First-principles data

| Crystal | Symmetry | Functional | λ at the reflectance dip [nm] | dip reflectance [%] |
|---|---|---|---|---|
| orthorhombic SnNiMg | No. 62 | r²SCAN | 510 | 38 |
| Mg4Pd5Sn6 | R3m | r²SCAN | 400 | 40 |
| trigonal VOSe | No. 156 | r²SCAN+rVV10 | 650 | 32 |
| orthorhombic Hf₇B₄C₄ | No. 71 | r²SCAN | 660 | 43 |
| rhombohedral Zn₁₆PtZr₂ | No. 160 | r²SCAN | 510 | 48 |
| cubic Am₂Mn₂O₇ | No. 227 | r²SCAN+U | 660 | 10 |
| tetragonal Zn₃AgCu₂ | No. 123 | r²SCAN | 510 | 44 |
| LaYIr2Ge4 | Immm | r²SCAN | 570 | 41 |
| Mg4RhIrSi2 | P-6m2 | r²SCAN | 620 | 47 |
| cubic In₈SbAs₇ | No. 216 | r²SCAN+rVV10 | 420 | 35 |
| cubic Fe₅V₃ | No. 229 | r²SCAN | 510 | 50 |
| tetragonal GaNi₄Ca₂As₃ | No. 115 | r²SCAN | 400 | 28 |
| orthorhombic ScY₃ | No. 25 | r²SCAN | 720 | 51 |
| tetragonal Ga₅CoHf | No. 123 | r²SCAN | 560 | 46 |
| tetragonal IrAsO₄ | No. 109 | r²SCAN | 640 | 21 |
| orthorhombic Zr₂ZnLaN₄ | No. 63 | r²SCAN | 540 | 18 |
| rhombohedral YSrSe₂ | No. 166 | r²SCAN+rVV10 | 550 | 5 |
| Ba3Rh2O7 | I4/mmm | r²SCAN | 420 | 11 |
| cubic AuMg₂Y | No. 216 | r²SCAN | 540 | 34 |
| orthorhombic ZnRh₂La₂ | No. 71 | r²SCAN | 470 | 46 |
| orthorhombic PtIrRhHf | No. 47 | r²SCAN | 530 | 42 |
| hexagonal CdCuDy | No. 189 | r²SCAN | 630 | 47 |
| tetragonal Ir₉HfSc₂ | No. 123 | r²SCAN | 440 | 41 |
| tetragonal ZnNb₄Ti₄ | No. 139 | r²SCAN | 410 | 52 |